DFT results

At the r2SCAN+U level, SrMgNiF6 (space group P-31c) (at 300 K) shows a lattice component of thermal conductivity (κl) of 4.5 W/(m·K), an isotope-pure lattice thermal conductivity (LTC) of 4.5 W/(m·K), a lattice thermal conductivity at a grain size of 100 nm of 3.4 W/(m·K), a lattice contribution to the thermal diffusivity of 1.7 mm²/s, a volumetric specific heat at constant volume of 2.56 MJ/(m³ K) and a Cv-weighted anharmonic phonon linewidth as % of frequency of 2.4.
At the r2SCAN level, ZnCoON (space group P4/nmm) (at 300 kelvin) shows a lattice component of thermal conductivity (κl) of 19 W/(m·K), an isotope-pure lattice thermal conductivity (LTC) of 20 W/(m·K), a lattice thermal conductivity at a grain size of 100 nm of 10 W/(m·K), a lattice contribution to the thermal diffusivity of 7.0 mm²/s, a volumetric specific heat at constant volume of 2.78 MJ/(m³ K) and a Cv-weighted anharmonic phonon linewidth as % of frequency of 2.1.
At the r2SCAN level, MgAuO₂ (space group Cmmm) (at 600 kelvin) shows a κ_lat (a axis) of 5.8 W/(m·K), a lattice thermal conductivity along the b axis of 5.8 W/(m·K) and a κL along c of 8.1 W/(m·K).
According to r2SCAN, SrHfTeO₆ (space group P3̄1c) (at 600 kelvin) has a κ_lat (a axis) of 3.4 W/(m·K), a lattice thermal conductivity along the b axis of 3.4 W/(m·K) and a κL along c of 1.7 W/(m·K).
According to r2SCAN, Na₂MgSn (space group P6₃/mmc) (at 300 kelvin) has a κ_lat (a axis) of 2.9 W/(m·K), a lattice thermal conductivity along the b axis of 2.9 W/(m·K) and a κL along c of 1.5 W/(m·K).
At the r2SCAN level, Li2CuO2 (space group Immm) (at 600 K) shows a lattice component of thermal conductivity (κl) of 11 W/(m·K), an isotope-pure lattice thermal conductivity (LTC) of 11 W/(m·K), a lattice thermal conductivity at a grain size of 100 nm of 8.0 W/(m·K), a lattice contribution to the thermal diffusivity of 2.8 mm²/s, a volumetric specific heat at constant volume of 3.94 MJ/(m³ K) and a Cv-weighted anharmonic phonon linewidth as % of frequency of 3.6.
At the r2SCAN level, CdSnGeAsP (space group P1) (at 600 K) shows a lattice component of thermal conductivity (κl) of 1.4 W/(m·K), an isotope-pure lattice thermal conductivity (LTC) of 1.4 W/(m·K), a lattice thermal conductivity at a grain size of 100 nm of 1.0 W/(m·K), a lattice contribution to the thermal diffusivity of 0.84 mm²/s, a volumetric specific heat at constant volume of 1.69 MJ/(m³ K) and a Cv-weighted anharmonic phonon linewidth as % of frequency of 4.3.
At the r2SCAN level, LaCuO₂ (space group P6₃/mmc) (at 600 kelvin) shows a κ_lat (a axis) of 5.3 W/(m·K), a lattice thermal conductivity along the b axis of 5.3 W/(m·K) and a κL along c of 6.3 W/(m·K).